monoclinic CH7N7O4 (space group Pc), under 4.5 GPa pressure by HSE06+D3 -> theoretical smallest direct gap 3.305 eV
monoclinic Ba2Lu2O5 (space group C2/m) by GGA-PBEsol -> theoretical smallest direct gap 3.193 eV